According to evGW@r2SCAN, Sr2NCl (space group P63/mmc) (constrained to the Ca2NCl lattice) has a calculated smallest direct gap of 3.057 eV. According to HISS, Sn2Si3 (space group Imm2) (pressurized to 1.5 GPa) (remark: doubtful) has a calculated smallest direct gap of 0.350 eV. At the HSE06+D3(BJ) level, ZrSn2Se6 (space group R-3) (biaxially strained by -3.6% in the (0001) plane, cell otherwise fixed) shows a calculated smallest direct gap of 1.233 eV, an elastic strain energy of 29.82 meV per atom and a half-trace of the in-plane stress tensor (compression negative) of -5.792 GPa. According to PBE0, Ga2Cs2As2O (space group C2/m) has a calculated smallest direct gap of 2.460 eV, a polycrystalline shear modulus in the Voigt-Reuss-Hill approximation of 19.60 GPa, a Young's modulus (Voigt–Reuss–Hill average) of 47.86 GPa, a Hill-averaged Poisson ratio of 0.221, a longitudinal wave velocity of the polycrystalline aggregate of 3.293 km s⁻¹ and a S-wave velocity of the polycrystalline material of 1.971 km s⁻¹. At the MS1 level, ZnMgS2 (space group P3m1) shows a calculated smallest direct gap of 3.024 eV. At the HSE06 hybrid DFT level, ScCsSe2 (space group R-3m) shows a calculated smallest direct gap of 2.943 eV. According to HSE06 hybrid DFT, GaSb-I (pressurized to 1.5 GPa) has a calculated smallest direct gap of 1.024 eV. As measured, GaSb (sphalerite, F-43m) at ambient pressure has a band gap of 0.68 eV (298 K). According to GW (G0W0@HSE06), SnSiO4 (space group Cmmm) (pressurized to 5 GPa) has a calculated smallest direct gap of 5.408 eV.